DFT results

Calculations on the band of the antisymmetric Si-H stretch of SiH3 bonded to Si (one mode per cell) at the reacting site after the step SiH4(g) → SiH3* + H* (at the two atoms of one dimer (bare Si and bare Si)) on adsorbate-free Si0.25Ge0.75(001)-2×1 (in-plane cell area of 2.5 nm²) with PBEsol (remark: not checked against measurements; the product may have lower forms) yield an infrared intensity per cell for polarization perpendicular to the surface of 0.4 km/mol. With rev-vdW-DF2, we obtain for the band of the rock of CH2 bonded to C and Ga (3 modes per cell) at the reacting site after the step O-H* + GaEt3 → O-GaEt2* + C2H6 on (-111) facet of monoclinic HfO2 hydroxylated to 2.3 terminal and 2.3 bridging OH sites per nm² (in-plane cell area of 1.3 nm²) (remark: such values missed their lab check in r2SCAN+rVV10; the product may have lower forms) an intensity-weighted mean harmonic frequency of 625 cm^-1. Calculations on the reaction HfI3* + F* + SiI4(g) → HfI4* + SiFI3(g) at the added Hf atom (originally bonded to 6 F) on HfF4(100) with one added HfF4 unit (1.52 nm² cell) with r2SCAN+rVV10 (remark: not checked against measurements) yield a ΔE of ligand uptake of 0.24 eV. Calculations on cadmium-site gallium (Ga_Cd) in zinc-blende CdTe with HSE06 (remark: a further charge may be stable; this method missed its lab check) yield an upper limit of the stable charge-state range of 1 e and a lowest value of q among the stable charge states of 0.00 e.